RPBE//rev-vdW-DF2 run on the reaction Al(CH3CH(CH2)CH3)(EtCp)* → Al(CH3CH(CH2)CH3)* + (EtCp)* on Al-terminated NiAl(100) (remark: an adsorbate's ring lies on the surface, and has nearly left its metal; no saddle, as the path falls straight to the products) finished: barrier along the proposed path, relative to the adsorbed reactant = 0.04 eV
RPBE//rev-vdW-DF2 run on the reaction Si3H8* → SiH3SiH2* + SiH3* on Ni/Si-terminated NiSi(111) precovered with 1.9 Me-amd per nm², 1.54 nm² cell, Me-amd: N,N'-dimethylacetamidinate (remark: the layer rearranges into a higher form than its reference, and a lower one may exist; an adsorbed state may be short-lived; it may split as it lands; the search may have missed a lower arrangement of the layer; the barrier may be far too high, as the top wasn't joined to the reactant; no saddle, as the path falls straight to the products; the reactant is unbound in this method, so this means little) finished: barrier along the proposed path, relative to the adsorbed reactant = 0.90 eV